DFT-r2SCAN predicts that an In atom (bonded to 6 O at 2.10 to 2.34 Å) in a-InGaZnO (In:Ga:Zn = 5:1:3) (pristine, quenched model 4) (remark: such values missed their lab check, which had only other elements; a learned potential made the glass) has a quadrupole coupling C_Q of ¹¹⁵In of -155 MHz and a field-gradient asymmetry η of 0.71.